Task: estimate the HSE06 on r2SCAN geometries result for an O atom (bonded to 2 In and 1 Zn; 3.06 Å from the defect) at an O vacancy holding one H (charge -1; as H on metal; the missing O was bonded to 3 In and 1 Zn; nearest metals Ga at 1.6 Å, In at 1.7 Å, In at 2.4 Å, Zn at 3.0 Å and In at 3.6 Å) in amorphous mixed oxide of indium, gallium and zinc in the atomic proportions 2:1:1 (remark: such values missed their lab check; a learned potential made the glass; metals trap two of the electrons, and in HSE06 such forms are almost never as stable as charge +1).
Answer: ¹⁷O quadrupolar coupling constant C_Q 4.43 MHz

Task: estimate the HSE06 on r2SCAN geometries result for an O atom (bonded to 3 In at 2.12 to 2.23 Å) in amorphous InGaZnO4 (cooled at 3 K/ps) (defect-free, quenched sample 2) (remark: such values missed their lab check; a learned potential made the glass).
Answer: ¹⁷O quadrupolar coupling constant C_Q 4.76 MHz

Q: What does HSE06 on r2SCAN geometries give for an O atom (bonded to 2 In and 2 Ga; 3.25 Å from the defect) at an O vacancy holding two H (charge 0; as two H on metals; the missing O was bonded to 1 In and 3 Ga; nearest metals Ga at 2.1 Å, Ga at 2.1 Å, In at 2.3 Å, Ga at 2.8 Å and In at 3.5 Å) in a-InGaO (In:Ga = 1:5) (remark: such values missed their lab check; a learned potential made the glass)?
A: The ¹⁷O quadrupolar coupling constant C_Q is 3.46 MHz.

Task: estimate the r2SCAN meta-GGA result for an O atom (bonded to 4 In at 2.11 to 2.37 Å) in amorphous In-Ga-Zn oxide (In:Ga:Zn = 3:1:1) (defect-free, quenched sample 3) (remark: such values missed their lab check; a learned potential made the glass).
Answer: ¹⁷O quadrupolar coupling constant C_Q 1.13 MHz and quadrupole asymmetry parameter η 0.71

Task: estimate the LAK on r2SCAN geometries result for an O atom (bonded to 4 In; 3.91 Å from the defect) at interstitial H (charge -1; as H on metal; nearest metals In at 2.0 Å, In at 2.0 Å, In at 2.3 Å, Zn at 3.0 Å and Zn at 3.0 Å) in amorphous In-Ga-Zn oxide (In:Ga:Zn = 4:2:3) (remark: such values missed their lab check; a learned potential made the glass; usually not the lowest form at this charge; includes a lasting rearrangement of the glass).
Answer: ¹⁷O quadrupolar coupling constant C_Q 2.10 MHz

Q: What does r2SCAN meta-GGA give for an O atom (bonded to 3 In and 1 Zn; 2.88 Å from the defect) at an O vacancy (charge +2; the missing O was bonded to 3 In and 1 Zn; nearest metals Zn at 2.1 Å, In at 2.5 Å, In at 2.8 Å, In at 2.9 Å and Zn at 3.2 Å) in amorphous mixed oxide of indium, gallium and zinc in the atomic proportions 5:1:3 (remark: such values missed their lab check; a learned potential made the glass; includes a lasting rearrangement of the glass)?
A: The ¹⁷O quadrupolar coupling constant C_Q is -3.15 MHz and the quadrupole asymmetry parameter η is 0.84.

Q: What does LAK on r2SCAN geometries give for an O atom (neighbours Ga at 1.82 Å (which has 4 O), In at 2.13 Å (5 O), In at 2.17 Å (6 O); 2.49 Å from the defect) at interstitial H (charge -1; as H on metal; nearest metals Ga at 1.7 Å, In at 1.9 Å, Zn at 2.2 Å, Ga at 3.0 Å and In at 3.4 Å) in amorphous In-Ga-Zn oxide (In:Ga:Zn = 3:1:2) (remark: such values missed their lab check; a learned potential made the glass; the structure isn't a minimum in HSE06; usually not the lowest form at this charge; the sign means little, as η is near 1)?
A: The ¹⁷O quadrupolar coupling constant C_Q is -3.92 MHz and the quadrupole asymmetry parameter η is 0.90.

Task: estimate the HSE06 on r2SCAN geometries result for an O atom (bonded to 2 In and 1 Ga; to 3 In and 1 Ga without the defect; 3.61 Å from the defect) at interstitial H (charge +1; as a hydroxyl; nearest metals In at 2.6 Å, Zn at 2.6 Å, In at 2.7 Å, In at 2.8 Å and Ga at 3.2 Å) in amorphous In-Ga-Zn oxide (In:Ga:Zn = 4:1:1) (remark: such values missed their lab check; a learned potential made the glass).
Answer: ¹⁷O quadrupolar coupling constant C_Q -3.44 MHz

Task: estimate the r2SCAN meta-GGA result for an O atom (bonded to 3 In; 3.29 Å from the defect) at an O vacancy (charge +2; the missing O was bonded to 4 In; nearest metals In at 2.1 Å, In at 2.3 Å, In at 2.7 Å, In at 2.9 Å and In at 3.2 Å) in amorphous mixed oxide of indium, gallium and zinc in the atomic proportions 10:1:1 (remark: such values missed their lab check; a learned potential made the glass).
Answer: ¹⁷O quadrupolar coupling constant C_Q 4.26 MHz and quadrupole asymmetry parameter η 0.74

Task: estimate the LAK on r2SCAN geometries result for an O atom (bonded to 2 In, 1 Ga and 1 Zn; 2.63 Å from the defect) at interstitial H (charge -1; as H on metal; nearest metals Zn at 1.6 Å, Zn at 1.9 Å, Zn at 2.8 Å, Zn at 3.0 Å and In at 3.1 Å) in amorphous In-Ga-Zn oxide (In:Ga:Zn = 2:1:3) (remark: such values missed their lab check; a learned potential made the glass; the structure isn't a minimum in HSE06; usually not the lowest form at this charge).
Answer: ¹⁷O quadrupolar coupling constant C_Q 2.91 MHz

Task: estimate the HSE06 on r2SCAN geometries result for an O atom (bonded to 1 In, 1 Ga and 1 Zn; 2.95 Å from the defect) at an O vacancy (charge +2; the missing O was bonded to 2 Ga and 1 Zn; nearest metals Ga at 1.7 Å, Zn at 1.9 Å, Ga at 1.9 Å, Zn at 3.3 Å and In at 3.3 Å) in amorphous In-Ga-Zn oxide (In:Ga:Zn = 1:1:2) (remark: such values missed their lab check; a learned potential made the glass; the structure isn't a minimum in HSE06; includes a lasting rearrangement of the glass).
Answer: ¹⁷O quadrupolar coupling constant C_Q 5.64 MHz

Q: What does LAK on r2SCAN geometries give for an O atom (bonded to 3 In and 1 Zn; 3.29 Å from the defect) at an O vacancy holding one H (charge -1; as H on metal; the missing O was bonded to 3 In and 1 Zn; nearest metals Zn at 1.8 Å, In at 1.8 Å, In at 2.2 Å, Zn at 2.9 Å and In at 3.2 Å) in a-InZnO (In:Zn = 2:1) (remark: such values missed their lab check; a learned potential made the glass; it may ionize in a larger cell; metals trap two of the electrons, and in HSE06 such forms are almost never as stable as charge +1)?
A: The ¹⁷O quadrupolar coupling constant C_Q is -1.03 MHz.

Q: What does HSE06 on r2SCAN geometries give for an O atom (bonded to 1 In and 2 Ga; 3.16 Å from the defect) at an O vacancy (charge 0; the missing O was bonded to 2 In and 1 Ga; nearest metals Ga at 1.6 Å, In at 1.9 Å, In at 2.4 Å, Ga at 3.0 Å and Ga at 3.4 Å) in a-InGaO (In:Ga = 1:2) (remark: such values missed their lab check; a learned potential made the glass)?
A: The ¹⁷O quadrupolar coupling constant C_Q is 5.06 MHz.

Q: What does HSE06 on r2SCAN geometries give for an O atom (bonded to 3 Ga at 1.85 to 2.17 Å) in amorphous Ga2O3 (defect-free, quenched sample 4) (remark: such values missed their lab check; a learned potential made the glass)?
A: The ¹⁷O quadrupolar coupling constant C_Q is 5.79 MHz.

Task: estimate the r2SCAN meta-GGA result for an O atom (neighbours Zn at 1.88 Å (which has 3 O), Zn at 1.95 Å (4 O), Zn at 1.99 Å (4 O), Zn at 2.00 Å (4 O); 3.8 Å from the defect) at an O vacancy holding one H (charge -1; as H on metal; the missing O was bonded to 3 In and 1 Zn; nearest metals In at 1.7 Å, Zn at 2.0 Å, Zn at 2.2 Å, Zn at 2.7 Å and Zn at 3.0 Å) in a-InZnO (In:Zn = 1:3) (remark: such values missed their lab check; a learned potential made the glass; it may ionize in a larger cell; metals trap two of the electrons, and in HSE06 such forms are almost never as stable as charge +1).
Answer: ¹⁷O quadrupolar coupling constant C_Q 3.41 MHz and quadrupole asymmetry parameter η 0.15

Q: What does LAK on r2SCAN geometries give for an O atom (neighbours Ga at 1.92 Å (which has 4 O), In at 2.12 Å (5 O), In at 2.15 Å (5 O); 2.53 Å from the defect) at an O vacancy (charge 0; the missing O was bonded to 3 Ga; nearest metals Ga at 1.5 Å, Ga at 1.7 Å, Ga at 2.5 Å, In at 3.0 Å and Ga at 3.3 Å) in amorphous In-Ga oxide (In:Ga = 1:1) (remark: such values missed their lab check; a learned potential made the glass; the sign means little, as η is near 1)?
A: The ¹⁷O quadrupolar coupling constant C_Q is 3.79 MHz and the quadrupole asymmetry parameter η is 0.92.

Q: What does LAK on r2SCAN geometries give for an O atom (bonded to 2 Ga and 1 Zn; 3.83 Å from the defect) at interstitial H (charge +1; as a hydroxyl; nearest metals Ga at 2.3 Å, Zn at 2.4 Å, Ga at 2.5 Å, Zn at 2.7 Å and Ga at 2.9 Å) in amorphous mixed oxide of indium, gallium and zinc in the atomic proportions 1:2:1 (remark: such values missed their lab check; a learned potential made the glass; the sign means little, as η is near 1)?
A: The ¹⁷O quadrupolar coupling constant C_Q is 2.28 MHz.

Task: estimate the r2SCAN meta-GGA result for an O atom (bonded to 4 In; 3.10 Å from the defect) at an O vacancy holding two H (charge +2; as one H on metal and a hydroxyl; the missing O was bonded to 3 In; nearest metals In at 2.0 Å, In at 2.3 Å, In at 2.6 Å, In at 2.9 Å and In at 3.3 Å) in amorphous In-Ga-Zn oxide (In:Ga:Zn = 5:1:6) (remark: such values missed their lab check; a learned potential made the glass).
Answer: ¹⁷O quadrupolar coupling constant C_Q 1.40 MHz and quadrupole asymmetry parameter η 0.87

Task: estimate the LAK on r2SCAN geometries result for an O atom (bonded to 2 In and 1 Zn; 3.19 Å from the defect) at interstitial H (charge +1; as a hydroxyl; nearest metals Ga at 2.4 Å, In at 2.6 Å, In at 2.6 Å, Zn at 2.7 Å and Zn at 2.9 Å) in amorphous mixed oxide of indium, gallium and zinc in the atomic proportions 1:3:6 (remark: such values missed their lab check; a learned potential made the glass).
Answer: ¹⁷O quadrupolar coupling constant C_Q 4.34 MHz

Q: What does HSE06 on r2SCAN geometries give for an O atom (bonded to 3 In and 1 Zn at 1.99 to 2.23 Å) in amorphous mixed oxide of indium, gallium and zinc in the atomic proportions 1:1:4 (quenched, defect-free, sample ID 1) (remark: such values missed their lab check; a learned potential made the glass)?
A: The ¹⁷O quadrupolar coupling constant C_Q is -2.07 MHz.

Q: What does r2SCAN with semicore states give for an O atom (bonded to 3 In and 1 Zn at 1.94 to 2.19 Å) in a-InZnO (In:Zn = 1:1) (quenched, defect-free, sample ID 3) (remark: such values missed their lab check; a learned potential made the glass)?
A: The ¹⁷O quadrupolar coupling constant C_Q is 2.25 MHz.

Q: What does r2SCAN meta-GGA give for an O atom (bonded to 2 In and 1 Ga; 3.64 Å from the defect) at interstitial H (charge -1; as H on metal; nearest metals In at 1.9 Å, In at 2.0 Å, In at 3.2 Å, In at 3.4 Å and In at 3.5 Å) in a-InGaO (In:Ga = 3:1) (remark: such values missed their lab check; a learned potential made the glass; usually not the lowest form at this charge)?
A: The ¹⁷O quadrupolar coupling constant C_Q is 5.52 MHz and the quadrupole asymmetry parameter η is 0.64.

Task: estimate the HSE06 on r2SCAN geometries result for an O atom (bonded to 1 In, 1 Ga and 1 Zn; 2.85 Å from the defect) at an O vacancy holding two H (charge +2; as one H on metal and a hydroxyl; the missing O was bonded to 2 In, 1 Ga and 1 Zn; nearest metals Ga at 1.9 Å, Zn at 2.4 Å, In at 2.7 Å, In at 3.0 Å and In at 3.7 Å) in amorphous mixed oxide of indium, gallium and zinc in the atomic proportions 3:2:1 (remark: such values missed their lab check; a learned potential made the glass).
Answer: ¹⁷O quadrupolar coupling constant C_Q 5.55 MHz

Q: What does HSE06 on r2SCAN geometries give for an O atom (bonded to 3 Ga at 1.87 to 1.93 Å) in amorphous In-Ga-Zn oxide (In:Ga:Zn = 2:2:1) (defect-free, quenched sample 8) (remark: such values missed their lab check; a learned potential made the glass)?
A: The ¹⁷O quadrupolar coupling constant C_Q is 6.19 MHz.